SrFeCoP$_{2}$ (No. 119)
functional: HSE06 hybrid DFT
average volume per atom: 16.0 Å³/atom

PbGe$_{5}$ (No. 11)
functional: DFT-LDA
density of states within about 0.4 eV of the Fermi energy: 0.120 states/eV per atom

PdCu$_{3}$ (No. 139)
functional: RPA@r2SCAN
E$_{form}$: -0.13 eV/atom

HfTiAg2 (P4mm), 1 + 1 superlattice
functional: r2SCAN meta-GGA
remark: doubtful: the average over energy may be far from the value at the Fermi level itself, and can even change the other way
density of states within about 0.4 eV of the Fermi energy: 0.464 states/eV per atom

La2FeRuAl6 (P4/mmm), 2 + 2 superlattice
functional: revTPSS
remark: doubtful: it includes the strain energy of another functional's geometry
E$_{form}$: -0.41 eV/atom

MgSnSi$_{2}$O$_{6}$, 2D sheet
functional: r2SCAN+D3(BJ)
E$_{form}$: -2.54 eV/atom

tantalum disilicide (No. 139)
functional: LAK
remark: doubtful: it includes the strain energy of another functional's geometry
E$_{form}$: -0.28 eV/atom
experimental value: TaSi2 (P6222): formation enthalpy = -28 kcal/mol (298 K)

K$_{4}$Ge$_{4}$As$_{2}$SbP (No. 8)
functional: SevenNet-l3i5 (machine-learned potential)
average volume per atom: 29.2 Å³/atom